Simulation summary

We ran Boltzmann equation in PBEsol on Be2GeO4 in Pnma (temperature: 300) and found that its mean lattice thermal conductivity at 300 K by the Boltzmann equation in PBEsol is 39.77 W/(m K), its lattice thermal conductivity in its worst direction at 300 K by the Boltzmann equation in PBEsol is 32.01 W/(m K), its ratio of the best direction's lattice thermal conductivity to the worst's at 300 K by the Boltzmann equation in PBEsol is 1.54, its mean width of the phonons, as a share of their frequency, at 300 K by the Boltzmann equation in PBEsol is 0.45 % and its share of the lattice thermal conductivity that is tunnelling between modes at 300 K by the Boltzmann equation in PBEsol is 0.83 %.

When alpha-gallium fluoride (temperature: 300) is calculated with Boltzmann equation in PBEsol, the mean lattice thermal conductivity at 300 K by the Boltzmann equation in PBEsol is 8.89 W/(m K), the lattice thermal conductivity in its worst direction at 300 K by the Boltzmann equation in PBEsol is 7.62 W/(m K), the ratio of the best direction's lattice thermal conductivity to the worst's at 300 K by the Boltzmann equation in PBEsol is 1.50, the mean width of the phonons, as a share of their frequency, at 300 K by the Boltzmann equation in PBEsol is 2.34 % and the share of the lattice thermal conductivity that is tunnelling between modes at 300 K by the Boltzmann equation in PBEsol is 4.87 %.

We ran Boltzmann equation in PBEsol on rhombohedral BeGaBO4 in R3 (temperature: 300) and found that its mean lattice thermal conductivity at 300 K by the Boltzmann equation in PBEsol is 18.76 W/(m K), its lattice thermal conductivity in its worst direction at 300 K by the Boltzmann equation in PBEsol is 16.18 W/(m K), its ratio of the best direction's lattice thermal conductivity to the worst's at 300 K by the Boltzmann equation in PBEsol is 1.48, its mean width of the phonons, as a share of their frequency, at 300 K by the Boltzmann equation in PBEsol is 0.63 % and its share of the lattice thermal conductivity that is tunnelling between modes at 300 K by the Boltzmann equation in PBEsol is 2.17 %.

We ran Boltzmann equation in PBEsol on AgGaTe2 in I-42d (temperature: 300) and found that its mean lattice thermal conductivity at 300 K by the Boltzmann equation in PBEsol is 2.46 W/(m K), its lattice thermal conductivity in its worst direction at 300 K by the Boltzmann equation in PBEsol is 2.46 W/(m K), its ratio of the best direction's lattice thermal conductivity to the worst's at 300 K by the Boltzmann equation in PBEsol is 1.00, its mean width of the phonons, as a share of their frequency, at 300 K by the Boltzmann equation in PBEsol is 2.62 % and its share of the lattice thermal conductivity that is tunnelling between modes at 300 K by the Boltzmann equation in PBEsol is 3.46 %. Experiment gives AgGaTe2 (I-42d) a thermal conductivity of 1 W/(m K) (chalcopyrite, 300 K).

We ran Boltzmann equation in PBEsol on zinc-blende gallium nitride (temperature: 300, grain: 20) and found that its mean lattice thermal conductivity at 300 K by the Boltzmann equation in PBEsol is 215.56 W/(m K), its lattice thermal conductivity in its worst direction at 300 K by the Boltzmann equation in PBEsol is 215.56 W/(m K), its ratio of the best direction's lattice thermal conductivity to the worst's at 300 K by the Boltzmann equation in PBEsol is 1.00, its mean width of the phonons, as a share of their frequency, at 300 K by the Boltzmann equation in PBEsol is 0.16 %, its share of the lattice thermal conductivity that is tunnelling between modes at 300 K by the Boltzmann equation in PBEsol is 0.56 % and its mean lattice thermal conductivity in grains of 20 nm at 300 K by the Boltzmann equation in PBEsol is 21.77 W/(m K). Experiment gives GaN (wurtzite, P63mc) a thermal conductivity of 2.2 W/(cm K) (300 K).

We ran Boltzmann equation in PBEsol on monoclinic Pb2GeTa4O13 in P21 (temperature: 300) and found that its mean lattice thermal conductivity at 300 K by the Boltzmann equation in PBEsol is 1.16 W/(m K), its lattice thermal conductivity in its worst direction at 300 K by the Boltzmann equation in PBEsol is 1.10 W/(m K), its ratio of the best direction's lattice thermal conductivity to the worst's at 300 K by the Boltzmann equation in PBEsol is 1.11, its mean width of the phonons, as a share of their frequency, at 300 K by the Boltzmann equation in PBEsol is 4.15 % and its share of the lattice thermal conductivity that is tunnelling between modes at 300 K by the Boltzmann equation in PBEsol is 49.16 %.

We ran Boltzmann equation in PBEsol on rhombohedral Mg4NiO5 in R-3m (temperature: 300) (remark: without scattering by spins) and found that its mean lattice thermal conductivity at 300 K by the Boltzmann equation in PBEsol is 18.83 W/(m K), its lattice thermal conductivity in its worst direction at 300 K by the Boltzmann equation in PBEsol is 11.28 W/(m K) and its ratio of the best direction's lattice thermal conductivity to the worst's at 300 K by the Boltzmann equation in PBEsol is 2.00.

When tetragonal TlBa2Sr2V3O12 in I41/acd (temperature: 300) is calculated with Boltzmann equation in PBEsol, the mean lattice thermal conductivity at 300 K by the Boltzmann equation in PBEsol is 0.89 W/(m K), the lattice thermal conductivity in its worst direction at 300 K by the Boltzmann equation in PBEsol is 0.82 W/(m K), the ratio of the best direction's lattice thermal conductivity to the worst's at 300 K by the Boltzmann equation in PBEsol is 1.12, the mean width of the phonons, as a share of their frequency, at 300 K by the Boltzmann equation in PBEsol is 4.16 % and the share of the lattice thermal conductivity that is tunnelling between modes at 300 K by the Boltzmann equation in PBEsol is 50.45 %.

We ran Boltzmann equation in PBEsol on monoclinic Cs5SnP3 in P21/c (temperature: 300) and found that its mean lattice thermal conductivity at 300 K by the Boltzmann equation in PBEsol is 0.20 W/(m K), its lattice thermal conductivity in its worst direction at 300 K by the Boltzmann equation in PBEsol is 0.18 W/(m K), its ratio of the best direction's lattice thermal conductivity to the worst's at 300 K by the Boltzmann equation in PBEsol is 1.21, its mean width of the phonons, as a share of their frequency, at 300 K by the Boltzmann equation in PBEsol is 7.73 % and its share of the lattice thermal conductivity that is tunnelling between modes at 300 K by the Boltzmann equation in PBEsol is 66.61 %.

We ran Boltzmann equation in PBEsol on hexagonal Mg2TiO3 in P63/mmc (temperature: 300) and found that its mean lattice thermal conductivity at 300 K by the Boltzmann equation in PBEsol is 38.56 W/(m K), its lattice thermal conductivity in its worst direction at 300 K by the Boltzmann equation in PBEsol is 25.62 W/(m K), its ratio of the best direction's lattice thermal conductivity to the worst's at 300 K by the Boltzmann equation in PBEsol is 1.76, its mean width of the phonons, as a share of their frequency, at 300 K by the Boltzmann equation in PBEsol is 0.39 % and its share of the lattice thermal conductivity that is tunnelling between modes at 300 K by the Boltzmann equation in PBEsol is 0.97 %.

We ran Boltzmann equation in PBEsol on tetragonal copper(I) sulfide (temperature: 300) and found that its mean lattice thermal conductivity at 300 K by the Boltzmann equation in PBEsol is 1.42 W/(m K), its lattice thermal conductivity in its worst direction at 300 K by the Boltzmann equation in PBEsol is 1.22 W/(m K), its ratio of the best direction's lattice thermal conductivity to the worst's at 300 K by the Boltzmann equation in PBEsol is 1.25, its mean width of the phonons, as a share of their frequency, at 300 K by the Boltzmann equation in PBEsol is 5.18 % and its share of the lattice thermal conductivity that is tunnelling between modes at 300 K by the Boltzmann equation in PBEsol is 15.85 %. In the lab, Cu2S (phase not stated) shows a thermal conductivity of 0.00418 W/(cm K), or 0.418 W/(m K) (293.2 K, electrical conductivity 370 S/cm).

When HgZnSe2 in Pna21 (temperature: 300) is calculated with Boltzmann equation in PBEsol (remark: without scattering by electrons), the mean lattice thermal conductivity at 300 K by the Boltzmann equation in PBEsol is 1.28 W/(m K), the lattice thermal conductivity in its worst direction at 300 K by the Boltzmann equation in PBEsol is 1.22 W/(m K) and the ratio of the best direction's lattice thermal conductivity to the worst's at 300 K by the Boltzmann equation in PBEsol is 1.13.

When rhombohedral YAl(BO3)2 in R-3 (temperature: 300, grain: 20) is calculated with Boltzmann equation in PBEsol, the mean lattice thermal conductivity at 300 K by the Boltzmann equation in PBEsol is 10.35 W/(m K), the lattice thermal conductivity in its worst direction at 300 K by the Boltzmann equation in PBEsol is 8.65 W/(m K), the ratio of the best direction's lattice thermal conductivity to the worst's at 300 K by the Boltzmann equation in PBEsol is 1.29, the mean width of the phonons, as a share of their frequency, at 300 K by the Boltzmann equation in PBEsol is 1.45 %, the share of the lattice thermal conductivity that is tunnelling between modes at 300 K by the Boltzmann equation in PBEsol is 3.63 % and the mean lattice thermal conductivity in grains of 20 nm at 300 K by the Boltzmann equation in PBEsol is 4.40 W/(m K).

We ran Boltzmann equation in PBEsol on monoclinic MgZr4N6 in C2/m (temperature: 300) and found that its mean lattice thermal conductivity at 300 K by the Boltzmann equation in PBEsol is 6.06 W/(m K), its lattice thermal conductivity in its worst direction at 300 K by the Boltzmann equation in PBEsol is 4.18 W/(m K), its ratio of the best direction's lattice thermal conductivity to the worst's at 300 K by the Boltzmann equation in PBEsol is 1.78, its mean width of the phonons, as a share of their frequency, at 300 K by the Boltzmann equation in PBEsol is 2.74 % and its share of the lattice thermal conductivity that is tunnelling between modes at 300 K by the Boltzmann equation in PBEsol is 8.67 %.